{"compound": "RbKSc2S4", "space_group": "P-6m2", "method": "DD-RSH-CAM", "computed smallest direct gap [eV]": 4.348}
{"compound": "ordered Sc0.25Al0.75N", "space_group": "P-43m", "method": "HSE06", "computed smallest direct gap [eV]": 4.901, "shear modulus (Hill average) [GPa]": 88.93, "Young's modulus (Hill average) [GPa]": 231.2, "elastic constant C11 [GPa]": 260.9, "elastic constant C12 [GPa]": 158.3, "elastic constant C44 [GPa]": 128.5}
{"compound": "AlGaNb2O8", "space_group": "Cm", "system": "+1% uniaxial strain along [001]", "method": "GLLB-SC", "computed smallest direct gap [eV]": 6.274}
{"compound": "In3Ga4AlP8", "space_group": "Pm", "system": "+6.75% shear strain between [100] and [010]", "method": "HSE06@PBE", "computed smallest direct gap [eV]": 1.639}
{"compound": "NaCdI3", "space_group": "R-3", "system": "+1% biaxial strain in the (0001) plane", "method": "PBEsol+D3(BJ)", "computed smallest direct gap [eV]": 2.308}
{"compound": "CI3F", "space_group": "Pnma", "system": "at 4.5 GPa", "method": "HSE06+D3(BJ)", "computed smallest direct gap [eV]": 2.589}
{"compound": "Pb4Sb6S13", "space_group": "P1", "system": "at 0.5 GPa", "method": "r2SCAN+rVV10", "computed smallest direct gap [eV]": 1.217}
{"compound": "Mg2InVO6", "space_group": "R3", "method": "evGW0@r2SCAN", "computed smallest direct gap [eV]": 4.112}